formula, space group, system, method, remark, result
Hf3Ca3Sb2P4, "P-1, triclinic", -, WC, -, formation energy -1.12 eV per atom
TaSi5Mo2Ru4, I4/mmm, -, PET-OMAD-S (machine-learned potential), without LO-TO splitting, highest zone-center phonon frequency 397 cm⁻¹
In2K3Cl5, "I4/mmm, tetragonal", -, mBEEF, -, hole mass (harmonic mean over directions) 0.587 m_e
Au3Ni, "P4/mmm, tetragonal", -, DFT (r2SCAN), -, "density of states within about 0.2 eV of the Fermi level 0.569 states/eV per atom; mean Fermi velocity 4.598 10⁵ m/s; Drude plasma energy (mean over directions) 5.932 eV; Drude plasma energy (in the basal plane) 5.856 eV; Drude plasma energy (along c) 6.082 eV; resistivity times mean free path, ρλ (mean over directions) 10.37 10⁻¹⁶ Ω m²"
Cu2Ni3La, "P6/mmm, hexagonal", +1.2% (0001) biaxial strain, hybrid DFT (HSE06), -, lowest optical phonon at the zone centre (negative if imaginary) 38.79 cm⁻¹
YSrSi4, "I-4m2, tetragonal", -, hybrid DFT (HSE06), -, volume 21.1 Å³ per atom
In2Cu2STe3, "C2, monoclinic", -, PET-MAD-S 1.6 (machine-learned potential), -, shear modulus (Hill average) 20.40 GPa; Young's modulus (Hill average) 54.10 GPa; highest zone-centre vibration of the computed cell 276.8 cm⁻¹; Poisson's ratio (Hill average) 0.326; longitudinal speed of sound in a polycrystal 3.699 km/s; transverse speed of sound in a polycrystal 1.879 km/s
Rb2Pt, Fm-3m, -, DFT (r2SCAN), -, mean electron effective mass 0.63 electron masses
Hg3Zn5S5Se3, P3m1, +2.4% biaxial strain in the (0001) plane, SCAN0, -, computed smallest direct gap 1.651 eV
Zr3Se2, "I4/mmm, tetragonal", -, r²SCAN+rVV10, -, computed band gap 0.00 eV
PbSrSb2O4Cl2, "Amm2, orthorhombic", -, HISS+SOC, -, computed band gap 3.94 eV
AlGa2InAsSb3, "Cm, monoclinic", -, TASK, -, mean electron effective mass 0.06 electron masses